According to HSE06+D3(BJ), C10H6As4O4 [Fmmm] (+2.4% biaxial strain in the (001) plane, other dimensions held) has a computed band gap of 0.0 eV.

According to AM05, HfZr2In [P4/mmm, tetragonal] has a volume of 21 A^3/atom.

At the SevenNet-l3i5 (machine-learned potential) level, Ru4NiAl5 [C2/m, monoclinic] (constrained to the Ru4NiSi5 lattice) shows a Voigt–Reuss–Hill shear modulus of 91.20 GPa, an aggregate Young's modulus Y (VRH) of 244.9 GPa, a Voigt-Reuss-Hill Poisson ratio ν_VRH of 0.343, a vL (polycrystal) of 6.945 km s⁻¹, an aggregate shear-wave velocity VS of 3.398 km s⁻¹ and a Debye temperature from elastic constants of 488.7 K.

According to MGGAC, Sc3CoPt2 [P4/mmm, tetragonal] has a DOS near EF (about ±0.2 eV) of 0.400 states/eV per atom, a spin polarization P close to the Fermi level of 28.88 % and a maximum atom-resolved spin moment of 1.460 μB.